First-principles data

crystal	case	functional	remark	average Li–Si bond length (3 bonds of the defect Li, 64-site supercell, single k-point) [Å]
Si-I	substitutional Au neighboring interstitial Li, C3v-symmetric defect, net charge 0	HSE06 at r2SCAN's lattice	the ground state's spin is unsure	2.453